First-principles data

When the reaction SnCl2(g) + H* → SnHCl2* (insertion in a surface bond) at a surface Ge atom on Ge(110)-H surface (1.36 nm² slab cell) is calculated with r²SCAN+rVV10, the Sn-Ge bond length of the newly formed bond in the product is 2.64 Å and the Sn-H bond length of the newly formed bond in the product is 1.71 Å.